Formula, Space group, Functional, Remark, CoFe–CoMn mixing energy (Pm-3m endmembers as reference) [meV/atom]
tetragonal Co2MnFe, P4/mmm, PBEsol, doubtful, -2.641